Calculated properties

With PBE0+SOC, we obtain for AgGa2SbTe2 (I-4m2) a volume of 30.2 Å³/atom.
Calculations on trigonal ZrPd2P2 (P-3m1, no. 164) with LDA yield a volume of 15.9 Å³/atom.
With PBEsol, we obtain for rhombohedral ordered Cd0.75Zn0.25Se0.25Te0.75 (R3m, no. 160) a volume of 31.0 Å³/atom.
Calculations on trigonal GaAl2N3 (P3m1, no. 156) (at p = 4.5 GPa) with PBEsol yield a volume of 10.5 Å³/atom.
With PBEsol, we obtain for tetragonal Ru5TiSi4 (P4/mmm, no. 123) a volume of 12.7 Å³/atom.
Calculations on monoclinic Mg3Zn3S2Te3Se (Cm, no. 8) with r2SCAN yield a volume of 26.4 Å³/atom.
Calculations on CuHfN2 (I41/amd) with HSE06 yield a volume of 11.4 Å³/atom.
Calculations on CsKAuP (P21/m) (at 4 GPa) with PBEsol yield a volume of 26.7 Å³/atom.
With HISS, we obtain for orthorhombic TaW3 (Immm, no. 71) a volume of 16.2 Å³/atom.
With r²SCAN+D3(BJ), we obtain for rhombohedral ordered Sr1.75Ca0.25P (R3m, no. 160) a volume of 40.9 Å³/atom.
Calculations on Ti6GaC (R-3) with MACE-MPA-0 (machine-learned potential) yield a volume of 15.4 Å³/atom.
Calculations on tetragonal ZrNbSb (I4/mmm, no. 139) (+1% isotropic strain within the (100) plane) with HSE06 yield a volume of 20.9 Å³/atom.
With r2SCAN, we obtain for rhombohedral CdZn6Te7 (R3m, no. 160) a volume of 29.5 Å³/atom.
Calculations on orthorhombic LaCo3Pd2 (Cmmm, no. 65) (under uniaxial strain of -3% in the [010] direction) with HISS (remark: doubtful: the cells may be in different spin or electronic states, so their differences needn't come from the stated change) yield a volume of 17.5 Å³/atom.
Calculations on monoclinic Ga2Al3O8 (C2/m, no. 12) with SevenNet-0 (machine-learned potential) yield a volume of 10.1 Å³/atom.
Calculations on tetragonal Cs2CaH4 (I4/mmm, no. 139) with PBEsol yield a volume of 22.3 Å³/atom.